When Hf5TiCo4Li6 (space group Amm2) is calculated with OFR2 (remark: doubtful: it includes the strain energy of another functional's geometry), the mixing enthalpy with respect to P-62m Hf3Co2Li3 and P-62m Ti3Co2Li3 is 6.614 meV/atom.